Crystal, Symmetry, Functional, Bulk modulus [GPa]
HoFeSi3, #65, DFT-r2SCAN, 114
CaIrGe2, #71, DFT-r2SCAN, 105
Zr2CoCuSn2, #115, DFT-r2SCAN, 125
Ti6Cr7, #166, DFT-PBEsol, 186